{"compound": "InAlO3", "space_group": "R3c, No. 161", "system": "(0001) in-plane biaxial strain of +2%", "method": "PET-OMat-S (machine-learned potential)", "energy relative to the unstrained cell [meV/atom]": 10.83, "mean in-plane stress, positive in tension [GPa]": 8.130}
{"compound": "Pd", "space_group": "Fm-3m", "system": "-0.5% uniaxial strain along [111]", "method": "MEAM (force field)", "energy relative to the unstrained cell [meV/atom]": 0.220, "uniaxial stress, positive in tension [GPa]": -0.959}